{"formula": "tetragonal Ti₂W₂IrCu₃", "sg": "I4mm, no. 107", "xc": "LDA (VWN)", "theoretical band gap [eV]": 0.00}